1. perovskite CaTiO3 with 1 La for Ca and 1 Li for Ca in 8 formula units, lowest arrangement found, stress-free, space group Pm: r2SCAN+rVV10 (remark: not checked against measurements) average distance from Ti to its bonded neighbors 1.945 Å, shortest bond distance involving titanium 1.842 Å, Ti-site ECoN 5.8, Δr_max(Ti) from the ideal site 0.17 Å, Δr_max(O) from the ideal site 0.54 Å
2. Nd/Al co-doped CaTiO3 perovskite (6 Nd replacing Ca and 6 Al replacing Ti per 8 f.u.), one SQS realization, σ = 0, space group Pm: r2SCAN+rVV10 (remark: not checked against measurements) average distance from Ti to its bonded neighbors 1.931 Å, shortest bond distance involving titanium 1.891 Å, Ti-site ECoN 5.9, Δr_max(Ti) from the ideal site 0.07 Å, Δr_max(O) from the ideal site 0.47 Å